Simulation summary

- KTlBr2 [P4/mmm]: r2SCAN+rVV10 shifted to the HSE06 gap long-wavelength index of refraction 1.95, electronic dielectric constant 3.80, refractive index at a wavelength of 589 nm 2.04, birefringence in the long-wavelength limit 0.005, birefringence at 589 nm 0.004, Abbe coefficient 14
- TlTbTe2 [R-3m]: r2SCAN+rVV10 C11 65.2 GPa, C12 17.3 GPa, C13 25.6 GPa, C33 58.7 GPa, C44 30.1 GPa, C14 13.1 GPa
- VFe2Al5 [I4/mmm]: DFT (r2SCAN) K0 134 GPa
- FrRbVS3 [C2/m]: hybrid DFT (HSE06) computed energy gap 2.04 eV
- La4CoO8 [Cmmm]: r2SCAN+U distance between the nearest cobalt and oxygen atoms 1.82 Å, distance between the nearest lanthanum and oxygen atoms 2.27 Å
- Mg4PdPtSi2 [P-6m2]: DFT (r2SCAN) ε″ (interband, 3 eV) 13, ε″ (interband, 5 eV) 7.3
- TaRuPt2 [P4/mmm], Mössbauer signal from 99Ru nuclei: DFT (r2SCAN) isomer shift (IS) at the Ru site relative to Ru metal -0.29 mm/s, Ru quadrupole coupling constant -0.21 mm/s, Vzz at the Ru nucleus -2.74 ×10²¹ V/m², (Vxx − Vyy)/Vzz at the Ru site 0.00
- Rb3KMn2Cl9 [P-3m1]: hybrid DFT (HSE06) largest sphere-integrated Mn moment magnitude 4.17 Bohr magnetons
- PbBiMnO6 [P-31c]: DFT (r2SCAN) computed energy gap 0.00 eV
- Na2BiInO4 [P2/m]: DFT (r2SCAN) average atomic basin volume of sodium from Bader analysis 8.4 Å3, average atomic basin volume of bismuth from Bader analysis 17.7 Å3, average atomic basin volume of indium from Bader analysis 12.3 Å3, average atomic basin volume of oxygen from Bader analysis 15.7 Å3
- Zr2IrGa [P21/m]: DFT (r2SCAN) ε″ (interband, 3 eV) 15, ε″ (interband, 5 eV) 11
- Zr2Mn3Si [P63/mmc]: DFT (r2SCAN) d ln M/d ln V 1.52, K 86.8 GPa
- Au4SnSb3 [Imm2]: DFT (r2SCAN) ε″ (interband, 3 eV) 10, ε″ (interband, 5 eV) 4.8
- La2Ir3ZnSb4 [P-4m2]: DFT (r2SCAN) unscreened plasma frequency 3.96 eV, Fermi velocity vF (rms) 5.54 ×10⁵ m/s, electrical resistivity times electron MFP 18.5 ×10⁻¹⁶ Ω m², minimum plasma energy ħω_p 2.54 eV, maximum Drude plasma frequency 4.51 eV, ρλ product along the best axis 14.8 ×10⁻¹⁶ Ω m²
- Sc2Mo4Cu3C3 [C2/c]: DFT (r2SCAN) electron occupation of the 3d subshell per scandium atom 1.8, centroid of the occupied Sc 3d PDOS (EF = 0) -2.46 eV, electron occupation of the 4d subshell per molybdenum atom 5.2, centroid of the occupied Mo 4d PDOS (EF = 0) -3.28 eV, electron occupation of the 3d subshell per copper atom 9.7, centroid of the occupied Cu 3d PDOS (EF = 0) -2.97 eV
- BaPdAl3 [Cmcm]: DFT (r2SCAN) dip position in the reflection spectrum 440 nm, reflectance at the local minimum of the reflection spectrum 42 %
- Cs2CoI4 [Pnma]: r2SCAN+U+rVV10 G-modulus 4.9 GPa, modulus of elasticity in tension 12.9 GPa, Poisson ratio 0.32, theoretical density 4.39 g/cm3, K 12.0 GPa, universal elastic anisotropy index 0.41
- Ba2LaHfO6 [C2/m]: DFT (r2SCAN) electron occupation of the 5p subshell per barium atom 5.9, centroid of the occupied Ba 5p PDOS (EF = 0) -10.63 eV, electron occupation of the 5d subshell per lanthanum atom 1.3, centroid of the occupied La 5d PDOS (EF = 0) -2.05 eV, electron occupation of the 4f subshell per lanthanum atom 0.3, centroid of the occupied La 4f PDOS (EF = 0) -1.07 eV
- Mg3Au2 [I4/mmm]: DFT (r2SCAN) ε″ (interband, 0.5 eV) 73, ε″ (interband, 0.75 eV) 56, ε″ (interband, 1 eV) 31, ε″ (interband, 1.25 eV) 29, ε″ (interband, 1.5 eV) 22, ε″ (interband, 2 eV) 14
- Mg5In4Bi [P4/mmm]: DFT (r2SCAN) reflectance at 450 nm 75 %, reflectance at 550 nm 79 %, reflectance at 633 nm 78 %, reflectance at 650 nm 78 %
- YPtAs [P63/mmc]: DFT (r2SCAN) C11 231 GPa, C12 143 GPa, C13 67.0 GPa, C33 146 GPa, C44 47.9 GPa
- DyB2C2 [P4/mbm]: DFT (r2SCAN) C11 535 GPa, C12 214 GPa, C13 44.0 GPa, C33 239 GPa, C44 98.2 GPa, C66 184 GPa
- GdErAg2S4 [Cmm2]: DFT (r2SCAN) energy separation to the next valence band of the same spin 0.30 eV
- ordered BaCd0.5Zn0.5OTe [P3m1]: r2SCAN+rVV10 average atomic basin volume of barium from Bader analysis 27.4 Å3, average atomic basin volume of cadmium from Bader analysis 21.8 Å3, average atomic basin volume of zinc from Bader analysis 15.7 Å3, average atomic basin volume of oxygen from Bader analysis 18.6 Å3, average atomic basin volume of tellurium from Bader analysis 41.8 Å3
- UCu2As2 [P-3m1]: DFT (r2SCAN) centroid of the occupied As 4s PDOS (EF = 0) -11.20 eV, electron occupation of the 4p subshell per arsenic atom 3.9, centroid of the occupied As 4p PDOS (EF = 0) -3.26 eV
- LaCu2GaAl [I-4m2]: DFT (r2SCAN) ρ × λ (worst axis) 18.3 ×10⁻¹⁶ Ω m²
- Na2LiPuBr6 [R3]: r2SCAN+U ΔE_hull 18 meV/atom, theoretical density 4.28 g/cm3
- LaNiAgGa2 [P4/nmm]: DFT (r2SCAN) average volume per atom 19.1 Å^3/atom
- Sc3Fe2Zn [P4/mmm]: DFT (r2SCAN) lightness (L*) 73, CIE a* 3, CIE b* 5, CIELAB chroma C* 6
- Sn4PSe3 [P2/c]: r2SCAN+rVV10 centroid of the occupied Se 4p PDOS (EF = 0) -3.44 eV
- ZrReSi2 [Pbam]: DFT (r2SCAN) average atomic basin volume of zirconium from Bader analysis 13.4 Å3, average atomic basin volume of rhenium from Bader analysis 18.6 Å3, average atomic basin volume of silicon from Bader analysis 15.4 Å3
- TaPt3Al2 [P4/mmm]: DFT (r2SCAN) N_5d(EF) of Ta in states/(eV·Ta atom) 0.94, N_5d(EF) of Pt in states/(eV·Pt atom) 0.49, N_3p(EF) of Al in states/(eV·Al atom) 0.25